Calculations on a native Hf interstitial (Hf_i) in m-hafnia (spin magnetic moments of 1 and 0 μB in charge states +1 and 0, respectively, metastable in charge state 0) with hybrid DFT (HSE06) yield an E(+1/0) - E_VBM of 4.87 eV and an E_CBM - E(+1/0) of 0.85 eV.
Calculations on sulfur interstitial embedded in the layer of an unsupported 2H-WS2 monolayer with rev-vdW-DF2 (remark: the same atoms are lower as another defect; such values missed their lab check) yield an E(0/-1) - E_VBM of 2.19 eV, an E_CBM - E(0/-1) of -0.33 eV, a Fermi-level position of the 0/-1 charge-state transition, with the vacuum level as zero of -3.74 eV, an E(-1/-2) - E_VBM of 2.20 eV, an E_CBM - E(-1/-2) of -0.34 eV and a Fermi-level position of the -1/-2 charge-state transition, with the vacuum level as zero of -3.73 eV.
Calculations on Mo-site Ti (TiMo) in 2H-molybdenum disulphide (P63/mmc, #194) with hybrid DFT (HSE06) (remark: less sure for a partly filled d or f shell; this method missed its lab check) yield an E(-1/-2) - E_VBM of 0.83 eV and an E_CBM - E(-1/-2) of 0.62 eV.
Calculations on Si-site Ag (AgSi) in 4H-silicon carbide (at the h site of Si, total magnetic moment 3 μ_B for q = 0 and 2 μ_B for q = -1) with HISS (remark: the spin is unsure; this method missed its lab check) yield an E(0/-1) - E_VBM of 1.79 eV and an E_CBM - E(0/-1) of 1.89 eV.